Calculated properties

PBE predicts that MgTi2O4 (Cmcm) has a density of states within about 0.4 eV of the Fermi level of 0.420 states/eV per atom. PBEsol gives a (010) slab of HfTiN (Cmmm) (3.8 Å film) a computed band gap of 0.00 eV.